Computed values

Crystal; System; Method; Remark; Result
(101)-oriented α-cristobalite SiO2 with a single-silanol surface concentration of 4.9 × 10¹⁴ cm⁻²; "surface O atom (bonded to Si, and to Mo of the adsorbate; 0.3 Å below the adsorbate-free surface's top heavy atom) beside the adsorbed product of the step O-MoCl4* + BEt3 → O-MoEtCl3* + BEt2Cl (earlier: MoCl5 binds at O-H and loses Cl as HCl), adsorbed at a surface density of 0.61 × 10¹⁴ per cm²"; HSE06 ΔSCF on r2SCAN+rVV10 geometries; "its lab check passed, but had no case like this; the product may have lower forms"; "BE(O 1s) relative to E_vac of the surface prior to adsorption (single-line experimental calibration) 538.10 eV; O 1s CLS relative to the substrate component 0.15 eV"
hydroxylated monoclinic HfO2(-111) surface (2.3 terminal OH/nm², 2.3 bridging OH/nm²); "surface O atom (bonded to 2 Hf, and to Hf of the adsorbate; 0.7 Å below the adsorbate-free surface's top heavy atom) beside the adsorbed product of the step (O)2Hf(NEtMe)2* + H2O → (O)2Hf(NEtMe)(OH)* + HNEtMe (earlier: Hf(NEtMe)4 binds at O-H and loses NEtMe as HNEtMe, then the grafted group loses NEtMe as HNEtMe to another O-H), adsorbed at a surface density of 0.76 × 10¹⁴ per cm²"; HSE06 ΔSCF on r2SCAN+rVV10 geometries; "its lab check passed, but had no case like this; the product may have lower forms"; "BE(O 1s) relative to E_vac of the surface prior to adsorption (single-line experimental calibration) 535.14 eV; O 1s CLS relative to the substrate component -0.05 eV"
a-Al2O3 (7.2 F/nm²); O atom (bonded to C, and to Al of the surface) of intact adsorbed acetylacetone (enol), adsorbed at a surface density of 0.90 × 10¹⁴ per cm²; HSE06 ΔSCF on r2SCAN+rVV10 geometries; "its lab check passed, but had no case like this; one small patch, and a learned potential made the glass; the surface is metastable, as it has a lower form"; "BE(O 1s) relative to E_vac of the surface prior to adsorption (single-line experimental calibration) 538.55 eV; O 1s CLS relative to the substrate component 0.83 eV"
a-InGaZnO4 (6.9 OH/nm²); "surface O atom (bonded to 2 Zn, and to B of the adsorbate; accepting an H bond from O; 1.2 Å below the adsorbate-free surface's top heavy atom) beside intact adsorbed BCl3, adsorbed at a surface density of 0.86 × 10¹⁴ per cm²"; PBEsol ΔSCF on r2SCAN+rVV10 geometries; "its lab check passed, but had no case like this; one small patch, and a learned potential made the glass; the surface is metastable, as it has a lower form; a bond of the surface opens"; "BE(O 1s) relative to E_vac of the surface prior to adsorption (single-line experimental calibration) 536.07 eV; O 1s CLS relative to the substrate component 1.42 eV"
O-covered Mo(110) (0.50 ML, threefold sites, 2×1); "surface O atom (bonded to 3 Mo, and to Mo of the adsorbate; level with the adsorbate-free surface's top heavy atom; one of 2 alike) beside reacted MoOCl4 (split into Cl3MoO (on Mo and O) and Cl (on Mo)), adsorbed at a surface density of 0.89 × 10¹⁴ per cm²"; r2SCAN ΔSCF on r2SCAN+rVV10 geometries; "its lab check passed, but had no case like this; other products may be lower"; O 1s core-level binding energy relative to E_F (calibrated against one experimental peak) 530.35 eV